Simulation summary

We ran r2SCAN+rVV10 on Rb2Pm2NpS6 in No. 12 and found that its energy offset ΔE to the next same-spin valence band is 0.02 eV. We ran DFT (r2SCAN) on Mg5AgZn2 in No. 140 and found that its Ag 4d orbital occupancy per atom is 9.9, its occupied Ag 4d band centre relative to EF is -5.39 eV, its Zn 3d orbital occupancy per atom is 10 and its occupied Zn 3d band centre relative to EF is -7.75 eV. When Sr2Ag2NiO2Se2 in No. 139 is calculated with r2SCAN shifted to the HSE06 gap, the RI at 589 nm (polarization ⊥ c) is 2.57 and the n (E ∥ c, λ = 589 nm) is 3.34. When BaGa2Sn4 in Cmmm is calculated with DFT (r2SCAN), the average Bader volume of Ba is 29.3 Å^3, the average Bader volume of Ga is 23.6 Å^3 and the average Bader volume of Sn is 29.4 Å^3. When YNiHf2N4 in Cmcm is calculated with DFT (r2SCAN), the partial DOS of Y 4d states at EF per eV and Y atom is 0.059, the partial DOS of Ni 3d states at EF per eV and Ni atom is 0.85, the partial DOS of Hf 5d states at EF per eV and Hf atom is 0.098 and the partial DOS of N 2p states at EF per eV and N atom is 0.14. We ran DFT (r2SCAN) on TiNiB3 in No. 63 and found that its Ti 3d orbital occupancy per atom is 2.9, its occupied Ti 3d band centre relative to EF is -3.33 eV, its Ni 3d orbital occupancy per atom is 8.7, its occupied Ni 3d band centre relative to EF is -2.93 eV, its B 2p orbital occupancy per atom is 2.6 and its occupied B 2p band centre relative to EF is -5.35 eV. When InGa2Ge2 in No. 139 is calculated with DFT (r2SCAN), the mean atomic volume is 21 Å³ per atom. When SrCuW2O8 in P-1 is calculated with r2SCAN+U, the critical temperature for antiferromagnetic order is 8.6 K, the mean-field critical temperature is 32 K, the Weiss constant θ is -41 K, the energy span of the magnon dispersion is 19 meV, the speed of the fastest magnons is 16 km/s and the lowest magnon propagation speed is 1.1 km/s. We ran r2SCAN+rVV10 on Ba2Pd3Bi5 in No. 72 and found that its mean atomic volume is 28 Å³ per atom. When Co2Al in No. 65 is calculated with DFT (r2SCAN), the C11 is 360 GPa, the C12 is 60.8 GPa, the C13 is 138 GPa, the C22 is 357 GPa, the C23 is 139 GPa and the C33 is 279 GPa. When Y2FeNpO8 in No. 65 is calculated with r2SCAN+U shifted to the HSE06 gap, the refractive index n along [100] at λ = 589 nm is 2.31, the index of refraction for b-polarized light (589 nm) is 2.13 and the n (E ∥ c, λ = 589 nm) is 2.43. When ScRh4ZnGa2 in No. 123 is calculated with DFT (r2SCAN), the Sc 3d orbital occupancy per atom is 1.8, the occupied Sc 3d band centre relative to EF is -2.90 eV, the Rh 4d orbital occupancy per atom is 8.5, the occupied Rh 4d band centre relative to EF is -2.62 eV, the Zn 3d orbital occupancy per atom is 10 and the occupied Zn 3d band centre relative to EF is -7.19 eV. We ran DFT (r2SCAN) on FeCu2Al4 in No. 166 (remark: metallic, and in good metals electrons carry most of the heat) and found that its ratio of bulk to shear moduli (K/G) is 1.43, its longitudinal sound velocity vL is 6.83 km/s, its transverse acoustic velocity is 4.11 km/s, its average sound velocity is 4.54 km/s, its Debye temperature is 563 K and its lower limit of lattice thermal conductivity is 1.5 W/m-K. We ran DFT (r2SCAN) on Nb4MoMn5 in No. 123 and found that its Mo–Mn nearest-neighbor distance is 2.63 Å and its Nb–Mn nearest-neighbor distance is 2.64 Å. When MnSiF6 in No. 14 is calculated with r2SCAN+U, the ratio of bulk to shear moduli (K/G) is 0.99, the longitudinal sound velocity vL is 4.44 km/s, the transverse acoustic velocity is 2.91 km/s, the average sound velocity is 3.19 km/s, the Debye temperature is 412 K and the lower limit of lattice thermal conductivity is 1.1 W/m-K. We ran hybrid DFT (HSE06) on TlInGa2I4 in No. 10 and found that its computed lowest direct bandgap is 1.65 eV, its computed band gap in the presence of spin-orbit coupling is 1.48 eV and its computed spin-orbit-corrected direct band-gap energy is 1.52 eV. When Mn5Nb(PO4)6 in P1 is calculated with r2SCAN+U, the C24 is -16.0 GPa, the C25 is 8.3 GPa, the C26 is 11.4 GPa, the C34 is -18.7 GPa, the C35 is 11.7 GPa and the C36 is 5.2 GPa. We ran hybrid DFT (HSE06) on haradaite (SrVSi2O7) and found that its computed lowest direct bandgap is 4.55 eV. We ran DFT (r2SCAN) on LaTaON2 in P21/c and found that its average Bader volume of La is 18.0 Å^3, its average Bader volume of Ta is 9.5 Å^3, its average Bader volume of O is 12.0 Å^3 and its average Bader volume of N is 13.4 Å^3. We ran DFT (r2SCAN) on CaMgGa in No. 62 and found that its imaginary dielectric function ε2 (interband only) at 0.5 eV is 55, its imaginary dielectric function ε2 (interband only) at 0.75 eV is 34, its imaginary dielectric function ε2 (interband only) at 1 eV is 25, its imaginary dielectric function ε2 (interband only) at 1.25 eV is 23, its imaginary dielectric function ε2 (interband only) at 1.5 eV is 23 and its imaginary dielectric function ε2 (interband only) at 2 eV is 22. We ran DFT (r2SCAN) on MgTeO3 in No. 62 and found that its ratio of bulk to shear moduli (K/G) is 1.48, its longitudinal sound velocity vL is 5.71 km/s, its transverse acoustic velocity is 3.40 km/s, its average sound velocity is 3.77 km/s, its Debye temperature is 488 K and its lower limit of lattice thermal conductivity is 1.3 W/m-K. When Mg7Rh2In2 in No. 71 is calculated with DFT (r2SCAN), the average Bader volume of Mg is 7.7 Å^3, the average Bader volume of Rh is 43.1 Å^3 and the average Bader volume of In is 38.3 Å^3. We ran DFT (r2SCAN) on LaPdCuSb2 in No. 129 and found that its average Bader volume of La is 23.4 Å^3, its average Bader volume of Pd is 20.4 Å^3, its average Bader volume of Cu is 15.8 Å^3 and its average Bader volume of Sb is 26.3 Å^3. When Y2ZrCu4Si4 in No. 71 is calculated with DFT (r2SCAN), the Vzz at the Y nucleus is 2.44 ×10²¹ V/m², the asymmetry parameter η of the Y EFG tensor is 0.35, the Vzz at the Zr nucleus is 4.27 ×10²¹ V/m², the asymmetry parameter η of the Zr EFG tensor is 0.70, the size of the Zr NMR quadrupolar coupling CQ is 18.2 MHz and the highest zero-field quadrupole resonance frequency of the Zr nuclei is 5.06 MHz.